[r²SCAN] ordered In₀.₂Ga₀.₄Al₀.₄P (space group I4̄m2): unit-cell edge length a = 3.921 Å, c lattice constant = 27.84 Å
[mBEEF] SrCaRu2Pb4O12 (space group P-1): calculated bandgap = 0.0 eV
[HSE12] MnCr₂GeS₆ (space group R3) (remark: doubtful): calculated largest energy gap near the Fermi level = 1.464 eV
[HSE06] Ag₂HgGeS₃Se (space group Cm): E_f = -0.3 eV atom⁻¹
[vdW-DF-cx] lead cadmium iodide PbCdI₄ (space group C2/m), aluminum on the cadmium site (AlCd), 1/6 substitution: substitution energy = 0.6 eV
[PET-MAD-S 1.6 (machine-learned potential)] Ca₂RhPt₃Sn₄ intermetallic (space group P4̄m2), neutral rhodium on the platinum site (RhPt) (4-fold site), 30-site supercell, all Δμ = 0 relative to the elemental phases: ΔEf = 0.2 eV
[r²SCAN] Mn₆Rh₅Pd intermetallic (space group Cmmm), (010) slab, film thickness 19.1 Å: magnetic moment = 2.3 μB/atom
[r²SCAN] Al₅BN₃As₃ (space group P3m1), tellurium on the arsenic site (TeAs) (site 3 of 3), 1/12 substitution: substitution energy = 1.6 eV